DFT results

According to r2SCAN+rVV10, Au<sub>4</sub>GeBi<sub>5</sub> (C2/m, No. 12) has an electric field gradient (EFG) V<sub>zz</sub> at germanium nuclei of 8.73 ×10²¹ V/m², a η<sub>Q</sub>(Ge) of 0.12, a magnitude of C<sub>Q</sub>(Ge) of 41.4 MHz and a frequency of the uppermost Ge NQR line of 6.89 MHz.